Q: What does DFT-PBEsol give for Pd8InAl2 (C2/m, No. 12)?
A: The average DOS within approximately ±0.4 eV of the Fermi level is 0.416 states/eV per atom, the VRH shear modulus G is 50.84 GPa, the Young's modulus (Voigt–Reuss–Hill average) is 139.0 GPa, the polycrystalline Poisson's ratio ν (Hill average) is 0.367, the longitudinal sound speed in the polycrystalline material is 4.825 km/s and the isotropic aggregate VS is 2.211 km/s.

Task: estimate the DFT-HSE06 result for Ge_Sn (8-fold site) in Sr2AgSn5 (I4mm, No. 107) (site fraction 1/20).
Answer: average DOS within approximately ±0.4 eV of the Fermi level 0.345 states/eV per atom

Q: What does DFT-r2SCAN give for a substitutional vanadium impurity at the Ti site in delta′-dititanium nitride (I41/amd, No. 141) (25% V substitution)?
A: The average DOS within approximately ±0.4 eV of the Fermi level is 0.532 states/eV per atom.

Task: estimate the r2SCAN+rVV10 result for Li_Cu in L12 PtCu3 (site fraction 1/24).
Answer: average DOS within approximately ±0.4 eV of the Fermi level 0.442 states/eV per atom

Q: What does DFT-HSE06 give for Sn_Mo in HfZrMoN3 (P63mc, No. 186) (site fraction 1/8)?
A: The average DOS within approximately ±0.4 eV of the Fermi level is 0.340 states/eV per atom.

Task: estimate the TM result for SrTiPd6 (P4/mmm, No. 123).
Answer: average DOS within approximately ±0.4 eV of the Fermi level 0.619 states/eV per atom

Task: estimate the DFT-r2SCAN result for Si_Ge in Ca3PdAl3Ge2 (P31m, No. 157) (site fraction 1/6).
Answer: average DOS within approximately ±0.4 eV of the Fermi level 0.357 states/eV per atom

Q: What does DFT-HSE06 give for Cd_Ag in La2AgBi (P4/mmm, No. 123) (site fraction 1/8)?
A: The average DOS within approximately ±0.4 eV of the Fermi level is 0.701 states/eV per atom.